{"formula": "3C-aluminum nitride", "case": "(110) slab, 9.3 Å film", "xc": "LAK", "remark": "doubtful: it includes the strain energy of another functional's geometry", "γ_surf [J/m²]": 2.49}
{"formula": "AsIn3P2", "sg": "I-4m2", "case": "(100) slab, 6.3 Å film", "xc": "PET-OMAD-S (machine-learned potential)", "γ_surf [J/m²]": 0.67}